Q: What does HSE06-D3(BJ)//r2SCAN+rVV10 give for the reaction H2 → H* + H* (dissociative adsorption) on bare α-quartz SiO2(0001), closed by siloxane bridges (1.44 nm² cell) (remark: not checked against measurements)?
A: The initial-state adsorption energy ΔE$_{ads}$ (negative if energetically favourable) is -0.06 eV and the E$_{product}$ − E$_{separated}$ reactants at the lowest-energy site found is 0.29 eV.

Q: What does RPBE//r2SCAN+rVV10 give for the etch step Br2(g) → Br (held as an anion, near the surface but with no covalent bond to it) + Br (on a further Si and a further Si), with the surface's Si-Si parted (the first reaction of Br2 near the Si-Si back bond of (*Si)2(*SiH)SiBr) on Si(100)-(2×1), with one H on each dimer atom (1.18 nm² cell) (remark: not checked against measurements)?
A: The binding energy of the reactant to the surface (negative if bound) is 0.11 eV and the E(product) − E(separated reactants) is 0.71 eV.

Q: What does RPBE//r2SCAN+rVV10 give for the reaction Si2H6(g) + H* → Si2H5* + H2(g) (exchange with a surface group; the molecule's Si atom gives one of its own H atoms to the leaving group, and takes the surface's) at a surface Ge atom on Ge(110) surface with H termination (1.36 nm² supercell) (remark: not checked against measurements)?
A: The binding energy before reaction (negative if bound) is 0.13 eV, the energy of reaction between isolated reactants and isolated products is 0.06 eV, the pre-desorption reaction energy, from separated reactants to adsorbed products is 0.05 eV and the product desorption energy is 0.00 eV.